{"formula": "Nb3Ru4Sn", "sg": "No. 166", "xc": "DFT-r2SCAN", "formation energy [eV/atom]": -0.26}